| Formula | Case | Theory | Remark | E_b (positive = bound) vs. F_i at 5.1 Å depth in Al0.25Ga0.75N, E_F = (E_V + E_C)/2 of Al0.25Ga0.75N [eV] | ΔE_b (positive if bound) with respect to F_i 5.1 Å deep in the Al0.25Ga0.75N, E_F = E_CBM(Al0.25Ga0.75N) [eV] |
|---|---|---|---|---|---|
| an N dangling bond (backed by three Ga) with added F near the interface of Al2O3 on Al0.25Ga0.75N(0001) | 1.2 Å into the Al0.25Ga0.75N from interface 2, the N face, (000-1), of Al0.25Ga0.75N against Al2O3 | r2SCAN | one site in one model; the site was built around H, so may be tight; a lower structure may be missing; the passivant doesn't stay bonded at the defect; the defect moves or rebonds away from this site; its depth differs with its charge; not checked against measurements | 2.16 | 2.16 |